First-principles data

When Y2ScBiS6 [C2/m] (on the lattice of Y2LuScS6) is calculated with DFT (PBEsol) (remark: doubtful: the gap is so narrow that the bands may be inverted), the average electron effective mass is 0.33 mₑ. When WTi8 [I4/mmm] is calculated with r2SCAN meta-GGA, the mass density is 6.140 g cm⁻³, the average nearest-neighbor distance is 2.736 Å, the a-axis length is 9.736 Å, the length of lattice vector c is 3.234 Å and the average nearest-neighbor distance at the 8-coordinate Ti site is 2.823 Å.